Computed values

At the PET-OMat-S (machine-learned potential) level, Al12Nb2Ta (Cm, monoclinic) shows a formation energy of -0.2 eV/atom.